DFT results

HSE06 on r2SCAN geometries run on amorphous multicomponent oxide with In, Ga and Zn cations in a mole ratio of 2:3:1, O atom (bonded to 2 In and 1 Ga; 3.48 Å from the defect) at an O vacancy (charge 0; the missing O was bonded to 2 In and 1 Ga; nearest metals Ga at 1.5 Å, In at 1.7 Å, In at 2.5 Å, Ga at 2.8 Å and Zn at 3.1 Å) (remark: such values missed their lab check; a learned potential made the glass) finished: NQCC C_Q for ¹⁷O = 4.31 MHz
r2SCAN with semicore states run on non-crystalline In-Ga oxide of metal composition In:Ga = 2:1, O atom (bonded to 1 In and 2 Ga at 1.89 to 2.14 Å), defect-free, quenched sample 5 (remark: such values missed their lab check; a learned potential made the glass) finished: NQCC C_Q for ¹⁷O = 4.75 MHz
LAK on r2SCAN geometries run on amorphous multicomponent oxide with In, Ga and Zn cations in a mole ratio of 1:4:1, O atom (bonded to 3 Ga; 3.72 Å from the defect) at interstitial H (charge +1; as a hydroxyl; nearest metals Zn at 2.5 Å, Ga at 2.5 Å, Ga at 2.6 Å, Zn at 2.6 Å and Ga at 2.7 Å) (remark: such values missed their lab check; a learned potential made the glass) finished: NQCC C_Q for ¹⁷O = 4.95 MHz
HSE06 on r2SCAN geometries run on non-crystalline In-Zn oxide of metal composition In:Zn = 1:3, O atom (bonded to 1 In and 3 Zn; 3.84 Å from the defect) (the lower in coupling of 2 such) at an O vacancy (charge +2; the missing O was bonded to 4 Zn; nearest metals Zn at 2.2 Å, Zn at 2.4 Å, Zn at 2.5 Å, Zn at 2.8 Å and Zn at 3.5 Å) (remark: such values missed their lab check; a learned potential made the glass) finished: NQCC C_Q for ¹⁷O = -2.64 MHz
r2SCAN with semicore states run on amorphous In-Ga oxide (In:Ga = 1:2), O atom (bonded to 2 In and 2 Ga at 1.84 to 2.29 Å), defect-free, quenched sample 3 (remark: such values missed their lab check; a learned potential made the glass) finished: NQCC C_Q for ¹⁷O = -3.54 MHz
LAK on r2SCAN geometries run on non-crystalline In-Ga oxide of metal composition In:Ga = 1:5, O atom (bonded to 3 Ga at 1.88 to 1.90 Å), defect-free, quenched sample 6 (remark: such values missed their lab check; a learned potential made the glass) finished: NQCC C_Q for ¹⁷O = 5.60 MHz
DFT-r2SCAN run on amorphous multicomponent oxide with In, Ga and Zn cations in a mole ratio of 1:3:2, O atom (bonded to 1 In, 1 Ga and 1 Zn; 3.94 Å from the defect) at an O vacancy (charge +2; the missing O was bonded to 2 Ga; nearest metals Ga at 1.6 Å, Ga at 2.7 Å, Zn at 2.8 Å, Ga at 3.1 Å and In at 3.5 Å) (remark: such values missed their lab check; a learned potential made the glass; includes a lasting rearrangement of the glass) finished: NQCC C_Q for ¹⁷O = -4.25 MHz, electric-field-gradient (EFG) asymmetry η = 0.67
DFT-r2SCAN run on amorphous multicomponent oxide with In, Ga and Zn cations in a mole ratio of 5:1:3, O atom (bonded to 2 In and 2 Zn; 2.54 Å from the defect) at interstitial H (charge +1; as a hydroxyl; nearest metals Zn at 2.4 Å, Zn at 2.5 Å, Zn at 2.5 Å, In at 2.6 Å and In at 2.7 Å) (remark: such values missed their lab check; a learned potential made the glass; the structure isn't a minimum in HSE06; includes a lasting rearrangement of the glass) finished: NQCC C_Q for ¹⁷O = 2.70 MHz, electric-field-gradient (EFG) asymmetry η = 0.41